Q: What does LDA give for the neutral V_Co defect in ScZrCo4 (space group F-43m, no. 216) (24-atom cell, chemical potentials of the pure elements) (remark: doubtful: it includes the strain energy of another functional's geometry)?
A: The formation energy E_f is 2.5 eV.

Q: What does PBE give for a (10-10) surface slab of InN (indium(III) nitride) (around 12 angstroms thick, outermost indium swapped out for aluminum)?
A: The ionization energy is 5.2 eV.

Q: What does PBE give for InBN2 (space group P3m1, no. 156) (remark: doubtful)?
A: The static εr is 43.

Q: What does PBEsol give for the neutral V_Ge defect (site 7 of 7) in Ge7C (space group P3m1, no. 156) (32-atom supercell, C-rich conditions) (remark: doubtful)?
A: The formation energy E_f is 2.0 eV.